DFT results

We ran PBE0-D3(BJ)//ωB97X-D3(BJ) on the gas-phase dissociative electron attachment e⁻ + SnF(OH)3 → Sn(OH)3 + F⁻ (remark: not checked against measurements) and found that its thermodynamic threshold energy at 0 K is 1.42 eV.
When gas-phase negative ion formation via e⁻ + SiOF2 → SiOF + F⁻ is calculated with ωB97M-V//ωB97X-D3(BJ) (remark: not checked against measurements), the thermodynamic threshold energy at 0 K is 2.82 eV.